Computed values

formula, space group, system, theory, "shortest Er–Se separation, defect charge +1 [Å]", "off-center distance of the Er dopant, charge state +1 [Å]"
magnesium zinc selenide (MgZn7Se8), F-43m, "Er dopant on a Mg site (Er_Mg), atomically ordered alloy", HSE06, 2.67, 0.03